InGaZnO4 (amorphous, low density, 5.53 g/cm³), In atom (bonded to 5 O; 3.27 Å from the defect) at an O vacancy (charge +2; the missing O was bonded to 2 In and 1 Ga; nearest metals In at 2.4 Å, In at 2.5 Å, Ga at 2.9 Å, Ga at 3.0 Å and Zn at 3.1 Å) / LAK on r²SCAN geometries (remark: such values missed their lab check, which had only other elements; a learned potential made the glass) / ¹¹⁵In NQCC (C_Q): -76 MHz